First-principles data

* HfZrO4 (Pc), Mg(Hf)–Mg(Hf) pair, long-range-ordered alloy: HSE (remark: the host may rearrange around Mg_Hf–Mg_Hf(-2)) pairing energy (positive if bound) for Mg(Hf)^{1-} + Mg(Hf)^{1-} ⇌ (Mg(Hf)–Mg(Hf))^{2-} 1.29 eV